{"formula": "Cu2GdNaP2", "sg": "P-3m1", "xc": "r²SCAN", "formation energy [eV/atom]": -0.84}
{"formula": "ordered AgIn0.5Ga0.5Te2", "sg": "I-4", "xc": "r²SCANh", "formation energy [eV/atom]": -0.40}
{"formula": "Cs4SeCl2", "sg": "I41/amd", "xc": "r²SCAN+rVV10", "formation energy [eV/atom]": -1.84}
{"formula": "GaInTe", "sg": "P3m1", "xc": "HSE06", "formation energy [eV/atom]": -0.18}
{"formula": "ScHo3O6", "sg": "Ia-3", "case": "spin-unpolarized", "xc": "r²SCAN", "formation energy [eV/atom]": -3.90}
{"formula": "AlTi", "sg": "R-3m", "xc": "r²SCAN", "formation energy [eV/atom]": -0.20, "measured": "AlTi (L10 (γ), P4/mmm): formation enthalpy = -75.3 kJ/mol (298 K)"}
{"formula": "Hg2ZnSe3", "sg": "Cc", "xc": "r²SCANh", "formation energy [eV/atom]": -0.49}
{"formula": "Sc3LaSe6", "sg": "P21/m", "xc": "r²SCAN", "formation energy [eV/atom]": -2.04}